{"compound": "zinc-blende ZnSe", "space_group": "F-43m", "method": "the study of doping limits (r2SCAN, against HSE06's band edges)", "EF − EV at the p-type doping limit [eV]": -0.47, "n-type Fermi-level pinning position below the conduction band edge [eV]": -0.15, "larger of the n-type and p-type doping limits [eV]": -0.15}
{"compound": "monazite-type CaSeO₄", "space_group": "P2₁/c", "method": "DFT (r2SCAN)", "theoretical band-gap energy [eV]": 4.54}
{"compound": "MgZnSeS", "space_group": "P3m1", "method": "hybrid DFT (HSE06)", "formation energy from the elements [eV atom⁻¹]": -1.21}
{"compound": "InO(OH)", "space_group": "Pmn21", "system": "gap: HSE06, wavelength: 589, thickness: 500", "method": "an independent-particle absorption spectrum (r2SCAN, shifted to HSE06's gap)", "theoretical optical absorption edge minus bandgap [eV]": 0.12, "n at 589 nm": 1.92, "birefringence at a wavelength of 589 nm": 0.017}